Simulation summary

SiO2 on strained Si0.75Ge0.25(110), lattice-matched in-plane to Si, Si dangling bond (backed by three Si, a centre of the Pb family) near the interface, 0.8 angstroms inside the Si0.75Ge0.25 from interface 2 / HSE06 (remark: one site in one model; one charge is only metastable; this method failed its lab check on Si and SiC) / E(+1/0) − EV, with EV of Si0.75Ge0.25: -0.04 eV